Calculated properties

formula  space group  system  functional  root-mean-square displacement of the atoms from their lattice sites [Å]  largest principal strain against the perfect crystal at equal volume (in any cell, uncertain by up to 2 points) [%]
NiAl  Pm-3m  randomly placed Mo atoms on Ni sites, 6.1 per 100 lattice sites, or 12% of the Ni sites  DFT (PBEsol)  0.11  1.4
cubic W  #229  random distribution of Ru on the W sublattice, 6.0 per 100 lattice sites  DFT (PBEsol)  0.03  0.1